Calculated properties

Task: estimate the LDA on r²SCAN+rVV10 geometries result for a free-standing SnO$_2$(110) thin film (rutile, P42/mnm, 6 cation layers) (2×1 cell, bare, 2 Al and 1 V_O per 43 Å² cell with Al substituted for Sn, dopants in the middle layers) (remark: not checked against measurements).
Answer: solution energy (taking up corundum and giving off rutile SnO2) 1.121 eV per Al and magnitude of the change on doping in the vacuum-level step 0.08 eV

Q: What does rev-vdW-DF2 give for the reaction Ti(CH3)2Cp2* + H* → Ti(CH3)Cp2* + CH4* on Si/Ti-terminated Ti5Si3(0001) (remark: the program warned about an electronic state)?
A: The Ti-C distance in the transition state (breaking bond) is 3.06 Å, the C-H distance in the transition state (forming bond) is 1.34 Å, the magnitude of the transition state's imaginary frequency (rigid slab) is 553 cm-1 and the zero-point correction to the forward barrier is 0.02 eV.

Task: estimate the r²SCAN + one-dimensional multiphonon theory with HSE06 coupling result for vanadium (V, which isn't a vacancy) on Si's site next to a vacancy of C in 4H-SiC (P63mc) (on the hexagonal site of C and the hexagonal site of Si, net spin 0 μB at charge -1 and 1 μB at charge -2, in a metastable form at charge -2) (remark: such values missed their lab check badly, and real capture can be far faster).
Answer: direct multiphonon capture cross-section at 300 K (electron capture at charge -1) 3.1e-17 cm²

Task: estimate the RPBE//rev-vdW-DF2 result for Al(CH$_3$)$_3$I adsorbed on Al-terminated D023-ZrAl$_3$(110) (remark: the same calculation in rev-vdW-DF2 missed its lab check; an adsorbate has partly split).
Answer: formation energy (against Al(s), CH4(g), HI(g) and H2(g)) 0.54 eV

Task: estimate the transition-state theory on RPBE//r²SCAN+rVV10 result for the reaction TaCl5 → TaCl4* + Cl* (dissociative adsorption) on clean m-HfO$_2$($\bar{1}$11) (A$_{cell}$ = 1.31 nm²) (remark: r2SCAN+rVV10 missed its lab check on barriers).
Answer: log10 of the rate constant of crossing the barrier in s⁻¹ (from the adsorbed state, 100 °C) 5.6, log10 of the rate constant of crossing the barrier in s⁻¹ (from the adsorbed state, 200 °C) 7.1, log10 of the rate constant of crossing the barrier in s⁻¹ (from the adsorbed state, 300 °C) 8.0 and log10 of the rate constant of crossing the barrier in s⁻¹ (from the adsorbed state, 400 °C) 8.7

Q: What does r²SCAN give for an extra He atom in amorphous Ti42Si8N50 (in one cell, at the most stable site, with nearby atoms Ti 2.34, N 2.52, N 2.80 Å away) (remark: a most stable site has a host atom moved to another place, and a lower one may have been missed; a learned potential made the glass)?
A: The Bader charge of He is -0.05 e, the rough partial volume of He is 2.5 Å³ and the largest displacement of a host atom (one of Si) is 1.61 Å.

Task: estimate the r²SCAN+rVV10 result for one Zr atom on free-standing monolayer 1H-MoTe2 with two Te vacancies, one in each face and as close as they can be (remark: not checked against measurements; leaving the opening costs more; at its deepest site the atom has taken the place of one Mo, which it pushed off).
Answer: barrier to pass through the sheet from its deepest site 1.15 eV

Q: What does r²SCAN ΔSCF on r²SCAN+rVV10 geometries give for a surface Al atom (bonded to 9 Al, and to Pt of the adsorbate; 0.2 Å above the adsorbate-free surface's top heavy atom) beside reacted Pt(MeCp)Me3 (split into C3H9Pt (on Al) and C6H7 (on Al)) on Al(111) (clean surface) (adsorbate coverage of 0.91 per nm²) (remark: its lab check passed, but had no case like this; other products may be lower)?
A: The core-level Al 2p3/2 binding energy (from the Fermi level, calibrated to one measured line) is 73.11 eV, the core-level Al 2p3/2 binding-energy shift (relative to the substrate's own line) is 0.45 eV, the initial-state part of the Al 2p3/2 shift (relative to the substrate's own line) is 0.46 eV and the final-state (screening) part of the Al 2p3/2 shift (relative to the substrate's own line) is -0.01 eV.